## La12NiAuIn4 (P-62m, hexagonal)
PBEsol results
average volume per atom: 29.8 Å³ per atom

## MgGeSbAs (P1, triclinic)
r²SCAN results
average volume per atom: 28.1 Å³ per atom

## HgMg3S3Te (R3m, rhombohedral)
PET-OMat-S (machine-learned potential) results
enthalpy of formation: -1.00 eV/atom

## Ga6AlP6As (R3m, rhombohedral), at 4 GPa
HSE06 results
calculated bandgap: 1.92 eV